DFT results

Within RPA@r2SCAN, cubic HCl (Pm-3m, cubic) (pressurized to 1.5 GPa) is found to have an enthalpy relative to the Pnma phase of 1877 meV atom⁻¹.